First-principles data

Calculations on SnV4Te8 in F-43m, No. 216 with r2SCAN+rVV10 yield an intraband plasma frequency of 1.07 eV, a root mean square (RMS) electron velocity on the Fermi surface of 1.68 ×10⁵ m/s, a product of electrical resistivity ρ and carrier mean free path λ of 151 ×10⁻¹⁶ Ω m² and a transport spin polarisation of -68 %.